Calculated properties

| formula | space group | case | theory | result |
|---|---|---|---|---|
| Ti5Ru (110) | P4/mmm | 4.3 Å thick film | PBEsol | electronic density of states near the Fermi level (within about 0.2 eV) 1.286 states/eV per atom |
| beta-Nb2C | P-31m | (11-20) surface, 10.8 Å film | rev-vdW-DF2 | electronic density of states near the Fermi level (within about 0.2 eV) 0.678 states/eV per atom |
| BaCuSn | C2/m | (010) surface, 8.7 Å film | r²SCAN | electronic density of states near the Fermi level (within about 0.2 eV) 0.412 states/eV per atom |
| Ti2RuSi2 (100) | P4/mbm | 6.1 Å thick film | r²SCAN | electronic density of states near the Fermi level (within about 0.2 eV) 0.703 states/eV per atom |
| CaC12 | P6/mmm | nanosheet, thickness of 3 layers | HSE12s | electronic density of states near the Fermi level (within about 0.2 eV) 0.165 states/eV per atom |
| Hf3VS4Se4 | Pm | nanosheet, 1-layer slab | r²SCAN | electronic density of states near the Fermi level (within about 0.2 eV) 0.160 states/eV per atom; spin polarization near EF 75.48 %; largest single-site spin moment (m_max) 1.236 μ_B |
| SrZrPI (11-20) | R3m | 4.0 Å thick film | LDA | electronic density of states near the Fermi level (within about 0.2 eV) 1.210 states/eV per atom |
| Co5Pt2 | C2/m | - | HSE06 | electronic density of states near the Fermi level (within about 0.2 eV) 0.299 states/eV per atom; spin polarization near EF -32.26 %; largest single-site spin moment (m_max) 2.253 μ_B |
| MgSc3In2 | - | (110) film, about 8 Å thick | vdW-DF3-opt2 | electronic density of states near the Fermi level (within about 0.2 eV) 1.362 states/eV per atom |
| Y6GeTe3Se2 (010) | C2/m | 6.2 Å thick film | WC | electronic density of states near the Fermi level (within about 0.2 eV) 0.464 states/eV per atom |
| Sc4Pd2AuGa (10-10) | R-3m | 4.0 Å thick film | HSE06 | electronic density of states near the Fermi level (within about 0.2 eV) 0.721 states/eV per atom |
| ordered Hf0.75Zr0.25Fe (110) | P4/mmm | 11.0 Å thick film | HSE06 | electronic density of states near the Fermi level (within about 0.2 eV) 0.480 states/eV per atom |
| HfZrBi (010) | Pnma | 7.8 Å thick film | r²SCAN | electronic density of states near the Fermi level (within about 0.2 eV) 0.949 states/eV per atom |
| CeCu2Si2 | - | film, in (100) orientation,, thickness ~8 Å, Nd replacing the outermost Ce atoms | PBEsol | electronic density of states near the Fermi level (within about 0.2 eV) 1.512 states/eV per atom; spin polarization near EF 48.70 %; largest single-site spin moment (m_max) 3.400 μ_B |
| TaCo (10-10) | P63/mmc | 12.9 Å thick film | HSE06 | electronic density of states near the Fermi level (within about 0.2 eV) 0.767 states/eV per atom |
| LiRaAgAs2 | I-4m2 | - | HSE06 | electronic density of states near the Fermi level (within about 0.2 eV) 0.053 states/eV per atom |
| rock-salt indium(II) selenide | Fm-3m | - | PBEsol | electronic density of states near the Fermi level (within about 0.2 eV) 0.485 states/eV per atom; mean Fermi velocity ⟨vF⟩ 8.741 10⁵ m/s |
| Sc3Pd2 (110) | P4/mmm | 9.2 Å thick film | vdW-DF3-opt2 | electronic density of states near the Fermi level (within about 0.2 eV) 0.997 states/eV per atom |
| CoCuSn2 | P-6m2 | - | HSE06 | electronic density of states near the Fermi level (within about 0.2 eV) 0.434 states/eV per atom |
| La3ZnN | - | film, in (11-20) orientation,, ca. 11 Å thick, in the ordered crystal's own setting | WC | electronic density of states near the Fermi level (within about 0.2 eV) 0.916 states/eV per atom |
| Ta3Mo5 | I4mm | - | BEEF-vdW | electronic density of states near the Fermi level (within about 0.2 eV) 0.508 states/eV per atom |
| B2 OsAl (110) | - | 6.4 Å thick film | LDA | electronic density of states near the Fermi level (within about 0.2 eV) 0.978 states/eV per atom |
| HfTiNbSn | - | film, in (110) orientation,, thickness ~12 Å, In replacing the outermost Sn atoms | HSE12+SOC | electronic density of states near the Fermi level (within about 0.2 eV) 0.619 states/eV per atom |
| In8Al (100) | I4/mmm | 5.1 Å thick film | PBEsol | electronic density of states near the Fermi level (within about 0.2 eV) 0.614 states/eV per atom |